DFT results

With r²SCAN+D3(BJ), we obtain for a Sn-on-S substitution (Sn_S) in 1T-VS2 (P-3m1) (1 of 18 replaced) a substitutional energy of 0.82 eV. With hybrid DFT (HSE06), we obtain for the (100) surface plane of tetragonal In5AsSb4 (I-4) (film 10.2 angstroms in thickness) (remark: doubtful: the cells may differ in a second way, such as a distortion that only some of them made, so their differences needn't come from the stated change) an ionization potential (IP) of 5.06 eV.